Simulation summary

compound & system & method & remark & passivation energy referenced to molecular Cl$_2$ (negative = exothermic, E$_F$ at mid-gap of GaN) [eV] & ΔE$_r$ of passivation by HCl releasing 1/2 H$_2$ (ΔE$_r$ < 0 exothermic), E$_F$ = midgap of GaN [eV] \\
\hline
a Ga dangling bond (backed by three N) with added Cl near the interface of SiO2 on the polar faces of GaN & 0.6 Å into the GaN from interface 1, the Ga face, (0001), of GaN against SiO2 & r²SCAN & one site in one model; the site was built around H, so may be tight; a lower structure may be missing; the passivant doesn't stay bonded at the defect; the defect moves or rebonds away from this site; not checked against measurements & -1.56 & -0.60 \\